{"formula": "aqueous reaction with reactants H2O and SiH4 and products SiH3(OH) and H2", "case": "solutes in molecular (undissociated) form, 1 M in pure water, implicit solvation only", "xc": "LC-ωPBE-D3(BJ)/SMD//B3LYP-D4", "remark": "checked against only a few measurements", "Gibbs energy of reaction at 25 °C [kJ/mol]": -51.0}
{"formula": "aqueous reaction with reactants H2O and GeF2(SiH3)2 and products GeF2(OH)(SiH3) and SiH4", "case": "solutes in molecular (undissociated) form, 1 M in pure water, implicit solvation only", "xc": "ωB97M-V/C-PCM//B3LYP-D4", "remark": "checked against only a few measurements", "Gibbs energy of reaction at 25 °C [kJ/mol]": -41.7}